Calculated properties

reaction WBr5(g) + 2 SiH3N(CH3)2(g) → WSi2(s) + 2 HN(CH3)2(g) + 5/2 Br2(g) + 2 H2(g) by r2SCAN+rVV10//rev-vdW-DF2 (remark: this method missed its lab check, putting depositions too far uphill) -> electronic reaction energy 2.78 eV, reaction free energy with each gas at 1 bar (200 °C) 0.96 eV, reaction free energy with each gas at 1 bar (300 °C) 0.59 eV, reaction free energy with each gas at 1 bar (400 °C) 0.22 eV
reaction Mo(acac)3(g) + 7/3 BH3(g) → Mo(s) + 7/3 BH2OC(CH3)(CHC(CH3)(O))(g) + 4/3 C2H4(g) + 2/3 CO2(g) + 5/6 H2(g), acac: acetylacetonate by r2SCAN+rVV10//rev-vdW-DF2 (remark: this method missed its lab check, putting depositions too far uphill) -> electronic reaction energy -2.18 eV, reaction free energy with each gas at 1 bar (200 °C) -3.42 eV, reaction free energy with each gas at 1 bar (300 °C) -3.68 eV, reaction free energy with each gas at 1 bar (400 °C) -3.93 eV
reaction Ru(EtCp)(dmpd)(g) + 14 NH3(g) → Ru(s) + 14 HCN(g) + 24 H2(g), dmpd: 2,4-dimethylpentadienyl by optB88-vdW//rev-vdW-DF2 (remark: this method missed its lab check, putting depositions too far uphill) -> electronic reaction energy 29.27 eV, reaction free energy with each gas at 1 bar (200 °C) 8.98 eV, reaction free energy with each gas at 1 bar (300 °C) 5.91 eV, reaction free energy with each gas at 1 bar (400 °C) 2.77 eV
the reaction Rh(CH2CHCH2)3(g) + 9 NH3(g) → Rh(s) + 9 HCN(g) + 33/2 H2(g) by optB88-vdW//rev-vdW-DF2 (remark: this method missed its lab check, putting depositions too far uphill) -> electronic reaction energy 17.51 eV, reaction free energy with each gas at 1 bar (200 °C) 4.06 eV, reaction free energy with each gas at 1 bar (300 °C) 2.02 eV, reaction free energy with each gas at 1 bar (400 °C) -0.05 eV
reaction Ni(CH2CHCH2)Cp(g) + 1/2 Si2H6(g) → NiSi(s) + 8/5 CpH(g) + 17/10 H2(g) by r2SCAN+rVV10//rev-vdW-DF2 (remark: this method missed its lab check, putting depositions too far uphill) -> electronic reaction energy -1.30 eV, reaction free energy with each gas at 1 bar (200 °C) -2.37 eV, reaction free energy with each gas at 1 bar (300 °C) -2.57 eV, reaction free energy with each gas at 1 bar (400 °C) -2.77 eV
net deposition reaction MoF₆ (g) + 7⁄6 Si₃H₈ (g) -> MoSi₂ (s) + 3⁄2 SiF₄ (g) + 14⁄3 H₂ (g) by r2SCAN+rVV10//rev-vdW-DF2 (remark: this method missed its lab check, putting depositions too far uphill) -> electronic reaction energy -8.82 eV, reaction free energy with each gas at 1 bar (200 °C) -10.76 eV, reaction free energy with each gas at 1 bar (300 °C) -11.12 eV, reaction free energy with each gas at 1 bar (400 °C) -11.49 eV
reaction 3 Ir(acac)3(g) + 10 SiH2I2(g) → Ir3Si5(s) + 5 SiI4(g) + 9/2 CH3CHCH2(g) + 9 CH2CO(g) + 9/2 C2H4(g) + 9/2 CO2(g) + 10 H2(g), acac: acetylacetonate by r2SCAN+rVV10//rev-vdW-DF2 (remark: this method missed its lab check, putting depositions too far uphill) -> electronic reaction energy 11.24 eV, reaction free energy with each gas at 1 bar (200 °C) -8.11 eV, reaction free energy with each gas at 1 bar (300 °C) -11.70 eV, reaction free energy with each gas at 1 bar (400 °C) -15.27 eV
reaction Co(iPr-amd)2(g) + Al(CH3)3(g) → CoAl(s) + 2 CH3CN(g) + 13/2 C2H4(g) + 2 HCN(g) + 9/2 H2(g), iPr-amd: N,N'-diisopropylacetamidinate by rev-vdW-DF2 (remark: this method missed its lab check, putting depositions too far uphill) -> electronic reaction energy 10.05 eV, reaction free energy with each gas at 1 bar (200 °C) -0.65 eV, reaction free energy with each gas at 1 bar (300 °C) -2.54 eV, reaction free energy with each gas at 1 bar (400 °C) -4.42 eV
reaction 2 NiCp(NO)(g) + 2 SiHCl3(g) + H2(g) → Ni2Si(s) + SiCl4(g) + 2 CpH(g) + 2 NO(g) + 2 HCl(g) by RPBE//rev-vdW-DF2 (remark: this method missed its lab check, putting depositions too far uphill) -> electronic reaction energy 1.98 eV, reaction free energy with each gas at 1 bar (200 °C) 0.53 eV, reaction free energy with each gas at 1 bar (300 °C) 0.23 eV, reaction free energy with each gas at 1 bar (400 °C) -0.06 eV
the reaction Ta(CH3)3Cl2(g) + 2 SiCl4(g) + 13/2 H2(g) → TaSi2(s) + 3 CH4(g) + 10 HCl(g) by RPBE//rev-vdW-DF2 (remark: this method missed its lab check, putting depositions too far uphill) -> electronic reaction energy 3.09 eV, reaction free energy with each gas at 1 bar (200 °C) 1.01 eV, reaction free energy with each gas at 1 bar (300 °C) 0.52 eV, reaction free energy with each gas at 1 bar (400 °C) 0.05 eV
reaction TiCl4(g) + 13 AlH(CH3)2(g) → Al3Ti(s) + 6 Al(CH3)3(g) + 4 Al(CH3)2Cl(g) + 13/2 H2(g) by RPBE//rev-vdW-DF2 (remark: this method missed its lab check, putting depositions too far uphill) -> electronic reaction energy -6.87 eV, reaction free energy with each gas at 1 bar (200 °C) -6.85 eV, reaction free energy with each gas at 1 bar (300 °C) -6.92 eV, reaction free energy with each gas at 1 bar (400 °C) -6.97 eV
the reaction 2 Ru(acac)3(g) + 15 H2(g) + 3 SiH4(g) → Ru2Si3(s) + 15 C2H4(g) + 12 H2O(g), acac: acetylacetonate by rev-vdW-DF2 (remark: this method missed its lab check, putting depositions too far uphill) -> electronic reaction energy -2.41 eV, reaction free energy with each gas at 1 bar (200 °C) -7.42 eV, reaction free energy with each gas at 1 bar (300 °C) -8.94 eV, reaction free energy with each gas at 1 bar (400 °C) -10.38 eV
reaction Ir(EtCp)(cod)(g) + 2 chd(g) → Ir(s) + cyclo[C(CHCH3)CHCHCHCH](g) + 10/3 C6H6(g) + 9/2 H2(g), chd: 1,3-cyclohexadiene, cod: 1,5-cyclooctadiene by rev-vdW-DF2 (remark: this method missed its lab check, putting depositions too far uphill) -> electronic reaction energy 0.99 eV, reaction free energy with each gas at 1 bar (200 °C) -3.84 eV, reaction free energy with each gas at 1 bar (300 °C) -4.64 eV, reaction free energy with each gas at 1 bar (400 °C) -5.45 eV
reaction NiCl2(g) + H2(g) → Ni(s) + 2 HCl(g) by rev-vdW-DF2 (remark: this method missed its lab check, putting depositions too far uphill) -> electronic reaction energy -1.43 eV, reaction free energy with each gas at 1 bar (200 °C) -1.29 eV, reaction free energy with each gas at 1 bar (300 °C) -1.26 eV, reaction free energy with each gas at 1 bar (400 °C) -1.24 eV
reaction Pt(CH3)2(cod)(g) + 1/2 Si2Cl6(g) → PtSi(s) + CH2CHCCH(g) + 1/2 C2H4(g) + 3/2 C2H2(g) + 2 CH3(g) + 3 HCl(g), cod: 1,5-cyclooctadiene by r2SCAN+rVV10//rev-vdW-DF2 (remark: this method missed its lab check, putting depositions too far uphill) -> electronic reaction energy 10.87 eV, reaction free energy with each gas at 1 bar (200 °C) 4.90 eV, reaction free energy with each gas at 1 bar (300 °C) 3.84 eV, reaction free energy with each gas at 1 bar (400 °C) 2.77 eV
reaction Rh(CH2CHCH2)(CO)2(g) → Rh(s) + 11/4 C(s) + CO2(g) + 5/4 CH4(g) by optB88-vdW//rev-vdW-DF2 (remark: this method missed its lab check, putting depositions too far uphill) -> electronic reaction energy -2.92 eV, reaction free energy with each gas at 1 bar (200 °C) -3.33 eV, reaction free energy with each gas at 1 bar (300 °C) -3.41 eV, reaction free energy with each gas at 1 bar (400 °C) -3.49 eV